Co6MnW (space group P-6m2) by r²SCAN → magnetic moment 0.00 μB per atom
α-CaAlF5 (space group C2/c) by HSE06 → magnetic moment 0.00 μB per atom
Ni3O9Sr4 (space group C2) by r²SCAN → magnetic moment 0.00 μB per atom
C2K2Pd (space group P63/mmc) by r²SCAN → magnetic moment 0.00 μB per atom